{"compound": "Sc4Te4Se", "space_group": "C2/m", "method": "the Boltzmann equation for a metal (on r2SCAN's electron-phonon coupling, with PBEsol's spin-orbit correction)", "mean free path of electrons at 300 K in r2SCAN, with any correction for spin-orbit coupling [nm]": 4.3, "phonon-limited resistivity at 300 K in r2SCAN, with any correction for spin-orbit coupling [μΩ cm]": 67.32, "resistivity at 300 K of a square wire 8 nm wide in r2SCAN, with any correction for spin-orbit coupling [μΩ cm]": 75.9, "Drude lifetime of the electrons at 300 K in r2SCAN, with any correction for spin-orbit coupling [fs]": 9.6, "ratio of the highest to the lowest resistivity by direction in r2SCAN, with any correction for spin-orbit coupling": 1.96, "phonon-limited resistivity at 300 K along the best direction in r2SCAN, with any correction for spin-orbit coupling [μΩ cm]": 54.66}
{"compound": "Y6C2O2N", "space_group": "C2/m, monoclinic", "method": "phonons alone in r2SCAN, at 300 K", "mean free path of electrons at 300 K in r2SCAN, with any correction for spin-orbit coupling [nm]": 9.4, "phonon-limited resistivity at 300 K [μΩ cm]": 35.00}